r²SCAN gives tetragonal TaPd2Cu [P4/mmm] a formation energy per atom of -0.25 eV atom⁻¹.
LDA predicts that rhombohedral VP2S6 [R3] (remark: doubtful: it includes the strain energy of another functional's geometry) has a formation energy per atom of -0.47 eV atom⁻¹.
LAK predicts that rhombohedral Na5LiSbAs [R3m] (remark: doubtful: it includes the strain energy of another functional's geometry) has a formation energy per atom of -0.45 eV atom⁻¹.
PBEsol predicts that BaAgPO4 [I-4] has a formation energy per atom of -2.18 eV atom⁻¹.
PBEsol predicts that Co4Mo3 [I4/mmm] has a formation energy per atom of 0.12 eV atom⁻¹.
r²SCAN predicts that trigonal KHgTlCl6 [P312] has a formation energy per atom of -1.14 eV atom⁻¹.
r2SCAN+D3(BJ) gives rhombohedral Sb2As2Se3Te3 [R3m] a formation energy per atom of -0.11 eV atom⁻¹.
LDA gives tetragonal Pu2Pt2Sn [P4/mbm] a formation energy per atom of -0.81 eV atom⁻¹.
rev-vdW-DF2 gives rhombohedral Sb4S3 [R-3m] a formation energy per atom of -0.23 eV atom⁻¹.
PBEsol gives trigonal MgSnZnSe3 [P3m1] a formation energy per atom of -0.67 eV atom⁻¹.
PET-OMat-S (machine-learned potential) gives rhombohedral ScCsSe2 [R-3m] a formation energy per atom of -1.57 eV atom⁻¹.
mBEEF predicts that tetragonal TiRhCo2 [P4/mmm] (remark: doubtful: a missing or small moment may come from starting with too little spin, or none) has a formation energy per atom of -0.36 eV atom⁻¹.
PBEsol gives rhombohedral Rb4NaH5 [R-3m] a formation energy per atom of -0.16 eV atom⁻¹.
HSE06 predicts that tetragonal Mg3HgAu2 [P4/mmm] (remark: doubtful: it includes the strain energy of another functional's geometry) has a formation energy per atom of -0.48 eV atom⁻¹.
PET-OMAD-S (machine-learned potential) gives monoclinic Sn2Zn3Se2Te3 [C2/m] a formation energy per atom of -0.29 eV atom⁻¹.
rSCAN predicts that orthorhombic Zn5CdSnO8 [Immm] has a formation energy per atom of -1.52 eV atom⁻¹.
rVV10 gives monoclinic Sn2GeCdSe4 [Pm] a formation energy per atom of -0.41 eV atom⁻¹.
HSE06 predicts that hexagonal V2CTe [P63/mmc] has a formation energy per atom of -0.36 eV atom⁻¹.
r²SCAN predicts that monoclinic Li3VO4 [C2/m] has a formation energy per atom of -2.45 eV atom⁻¹.
r²SCAN gives tetragonal Cu2CoGeSe4 [I-42m] (remark: not the ground state) a formation energy per atom of -0.32 eV atom⁻¹.
WC predicts that CsRbK2Cl4 [P2/m] has a formation energy per atom of -1.99 eV atom⁻¹.
r²SCAN gives hexagonal Co12Cu3Pd [P-6m2] (remark: doubtful: it includes the strain energy of another functional's geometry) a formation energy per atom of 0.07 eV atom⁻¹.
revTPSS predicts that V2MoO6 [P-31m] (remark: doubtful: it includes the strain energy of another functional's geometry) has a formation energy per atom of -2.14 eV atom⁻¹.
RPA@r2SCAN gives orthorhombic InGa3N4 [Pmm2] a formation energy per atom of -0.44 eV atom⁻¹.